rutile TiO2 (space group P42/mnm), -2.4% uniaxial strain along [001], other dimensions held; PBE+U; calculated smallest direct gap 2.199 eV [measured: unstrained TiO2 (rutile, P42/mnm): smallest direct gap = 3.2 eV]